DFT results

1. ordered KAuSe₀.₅S₁.₅ in Amm2: hybrid DFT (HSE06) (remark: doubtful: it includes the strain energy of another functional's geometry) E_mix (ref. KAuSe₂ and KAuS₂, both P4/mbm) 4.546 meV atom⁻¹